Q: What does DFT (r2SCAN) give for vanadium monosulfide (VS) (space group Pnma, #62)?
A: The lowest optical phonon at the zone centre (negative if imaginary) is 120.2 cm⁻¹.

Task: estimate the DFT (r2SCAN) result for Hf3GeC (space group Cmcm) (on the lattice of Hf3SiC).
Answer: mean distance to the nearest neighbour 2.361 Å and mean distance from the Ge site to its 8 nearest neighbours 2.802 Å

Q: What does DFT (r2SCAN) give for KTlTeSe₄ (space group Cm, #8) (+2.4% biaxial strain parallel to (001))?
A: The lattice constant a is 10.93 Å, the lattice constant b is 8.731 Å, the lattice constant c is 5.128 Å, the density is 5.185 g/cm³, the mean distance to the nearest neighbour is 2.734 Å and the shortest distance from Tl to its first shell of neighbours is 3.310 Å.

Q: What does DFT (PBEsol) give for Li₃BrICl (space group Cc, #9)?
A: The static permittivity is 5.

Task: estimate the DFT (r2SCAN) result for Al₄N₃P (space group P4̄3m, #215) (under 4 GPa).
Answer: lowest optical phonon at the zone centre (negative if imaginary) 254.5 cm⁻¹, mean lattice thermal conductivity at 300 K 83.81 W/(m K) and mean lattice thermal conductivity at 300 K with a single isotope of each element 83.83 W/(m K)

Q: What does optB86b-vdW give for indium sulfide (In₂S₃) (space group R3̄m, #166)?
A: The computed smallest direct gap is 0.909 eV.
Measurements on In2S3 (β, I41/amd) find a smallest direct gap of 2.03 eV (300 K, optical).

Q: What does DFT (r2SCAN) give for barium zirconium selenide (BaZrSe₃) (space group Pm3̄m, #221)?
A: The computed band gap is 0.4 eV.

Task: estimate the DFT (PBEsol) result for Ca3CuAl3Ge2 (space group P-62m) (remark: without LO-TO splitting).
Answer: top optical phonon 308 cm⁻¹